First-principles data

According to r2SCAN+rVV10, the band of the Si-O stretch of OH bonded to Si (mixed with the motion of the slab's own bonds; the higher in wavenumber of 2 such; 2 modes per cell) at the reacting site after the step O-SiMe3* + SiH2Cl2 → O-SiH2Cl* + SiMe3Cl (earlier: SiMe3(NMe2) binds at O-H and loses NMe2 as HNMe2) on OH-terminated α-cristobalite SiO2(101) with 4.9 single Si-OH groups per nm² (simulation cell of 1.6 nm²) (remark: the product may have lower forms) has an average interatomic distance in the bonds that stretch of 1.626 Å, a bond-projected interatomic force constant in Cartesian coordinates of 27.1 eV/Å² and a relative contribution of the named vibration to the band of 64 %. According to rev-vdW-DF2, the band of the antisymmetric C-H stretch of CH2 bonded to C and N (3 modes per cell) at the reacting site after the step Si-H* + Hf(NEt2)4 → Si-Hf(NEt2)3* + HNEt2 on Si(100)-(2×1) with the dangling bond of each dimer atom saturated by H (simulation cell of 1.2 nm²) (remark: the product may have lower forms) has an average interatomic distance in the bonds that stretch of 1.111 Å. According to r2SCAN+rVV10, the band of the symmetric In-O stretch of OH bonded to In and Zr (mixed with the Zr-O stretch of OH bonded to In and Zr; antisymmetric Zn-O stretch of O bonded to two Zn and Zr; one mode per cell) at the reacting site after the step O-ZrCl3* + H2O → O-ZrCl2(OH)* + HCl (earlier: ZrCl4 binds at O-H and loses Cl as HCl) on amorphous InGaZnO4 surface carrying 6.9 × 10¹⁴ OH/cm² (simulation cell of 1.2 nm²) (remark: one small patch, and a learned potential made the glass; other bonds also changed, which the equation doesn't show; the product may have lower forms) has an average interatomic distance in the bonds that stretch of 2.201 Å and a bond-projected interatomic force constant in Cartesian coordinates of 4.5 eV/Å². At the PBEsol level, the band of the antisymmetric Si-N stretch of N bonded to Hf and two Si (one mode per cell) at the reacting site after the step N-HfCl3* + N2H4 → N-HfCl2(NHNH2)* + HCl (earlier: HfCl4 binds at N-H and loses Cl as HCl) on β-phase Si3N4 (0001) surface with areal densities of 6.0 NH2/nm² and 6.0 NH/nm² (simulation cell of 1.5 nm²) (remark: the product may have lower forms) shows an average interatomic distance in the bonds that stretch of 1.703 Å. According to r2SCAN+rVV10, the band of the antisymmetric C-H stretch of CH3 bonded to Ir (2 modes per cell) at the reacting site after the step GaMe3 → GaMe2* + Me* on bare (111)-oriented Ir (simulation cell of 1.0 nm²) (remark: the product may have lower forms) has an average interatomic distance in the bonds that stretch of 1.093 Å and a bond-projected interatomic force constant in Cartesian coordinates of 30.1 eV/Å². According to r2SCAN+rVV10, the band of the symmetric C-H stretch of CH2 bonded to C and Ru (2 modes per cell) at the reacting site after the step Ru(dmbd)(CO)3 → Ru(dmbd)(CO)2* + CO* (dmbd = 2,3-dimethylbutadiene) on bare (111)-oriented Al (simulation cell of 1.1 nm²) (remark: the product may have lower forms) has an average interatomic distance in the bonds that stretch of 1.086 Å and a bond-projected interatomic force constant in Cartesian coordinates of 31.8 eV/Å². At the rev-vdW-DF2 level, the band of the Si-O stretch of OH bonded to Si (mixed with the bend of OH bonded to Si; motion of the slab's own bonds; the higher in wavenumber of 2 such; 2 modes per cell) at the reacting site before the step O-H* + MoO2Cl2 → O-MoO2Cl* + HCl on Si0.5Ge0.5(100) surface with OH on the dimer Si and H on the dimer Ge, in a zigzag pattern along each row (simulation cell of 1.2 nm²) (remark: one random arrangement of the alloy) shows an average interatomic distance in the bonds that stretch of 1.677 Å. At the r2SCAN+rVV10 level, the band of the Si-O stretch of O bonded to Si and two Zr (mixed with the skeletal bend at Si bonded to three C and O; one mode per cell) at the reacting site after the step SiMe3(NMe2) → SiMe3* + NMe2* on m-ZrO2(-111) surface without adsorbates (simulation cell of 1.3 nm²) (remark: the product may have lower forms) shows an average interatomic distance in the bonds that stretch of 1.656 Å, a bond-projected interatomic force constant in Cartesian coordinates of 21.3 eV/Å² and a relative contribution of the named vibration to the band of 60 %. According to PBEsol, the band of the C-H stretch of CH2 bonded to C and three Mo (the higher in wavenumber of 2 such; one mode per cell) at the reacting site after the step Et* → CH2=CH2* + H* (earlier: Et is adsorbed alone) on bare Mo(110) (1.1 nm² cell) (remark: the product may have lower forms) has an average interatomic distance in the bonds that stretch of 1.109 Å. At the PBEsol level, the band of the Hf-O stretch of O bonded to Hf and Mo (mixed with the skeletal bend at Mo bonded to four F and three O; symmetric Mo-F stretch of F bonded to Hf and Mo; one mode per cell) at the reacting site after the step O-MoF5* + H2O → O-MoF4(OH)* + HF (earlier: MoF6 binds at O-H and loses F as HF) on hydroxylated monoclinic HfO2(-111) with terminal and bridging OH densities of 2.3 and 2.3 nm⁻² respectively (simulation cell of 1.3 nm²) (remark: other bonds also changed, which the equation doesn't show; the product may have lower forms) shows an average interatomic distance in the bonds that stretch of 2.275 Å. According to r2SCAN+rVV10, the band of the antisymmetric Si-C stretch of CH3 bonded to Si and W (one mode per cell) at the reacting site after the step SiMe3(NMe2) → SiMe3* + NMe2* on bare (110)-oriented W (simulation cell of 1.1 nm²) (remark: the product may have lower forms) has an average interatomic distance in the bonds that stretch of 1.917 Å and a bond-projected interatomic force constant in Cartesian coordinates of 10.0 eV/Å². According to PBEsol, the band of the symmetric Ru-C stretch of CH3 bonded to three Ru (one mode per cell) at the reacting site before the step Me* + H* → CH4 (earlier: CH4 dissociates at a bond to H) on bare Ru(0001) (1.0 nm² cell) has an average interatomic distance in the bonds that stretch of 2.236 Å. According to r2SCAN+rVV10, the band of the N-H stretch of weakly hydrogen-bonded NH bonded to three Al (2 modes per cell) at the reacting site before the step O-H* + MoO2Cl2 → O-MoO2Cl* + HCl on (10-10) surface of AlN with one OH group bonded to each outermost aluminum and one hydrogen atom to each outermost nitrogen (simulation cell of 0.9 nm²) has an average interatomic distance in the bonds that stretch of 1.028 Å, a bond-projected interatomic force constant in Cartesian coordinates of 36.9 eV/Å² and a H···O hydrogen-bond length of 2.23 Å. According to PBEsol, the band of the antisymmetric Ti-N stretch of NH bonded to three Ti (mixed with the antisymmetric Ti-N stretch of N bonded to Mo and three Ti; 13 modes per cell) at the reacting site after the step N-H* + MoO2Cl2 → N-MoO2Cl* + HCl on (111) surface of TiN with every site of the next N layer taken by NH (simulation cell of 0.9 nm²) (remark: an idealized termination; the product may have lower forms) has an average interatomic distance in the bonds that stretch of 2.024 Å. At the PBEsol level, the band of the O-H stretch of hydrogen-bonded OH bonded to two Al and Ru (the lower in wavenumber of 2 such; one mode per cell) at the reacting site after the step O-H* + RuCp2 → O-Ru(C5H5)* + CpH on hydroxylated α-Al2O3(0001), with 15.3 bridging OH per nm² (1.4 nm² cell) (remark: the product may have lower forms) shows an average interatomic distance in the bonds that stretch of 0.994 Å.